The (101) surface of tetragonal potassium manganese chloride in P4/mbm (8.1 Å thick film) was studied in SCAN+rVV10 (remark: not the ground state), where its net magnetic moment equals 1.00 μB per atom.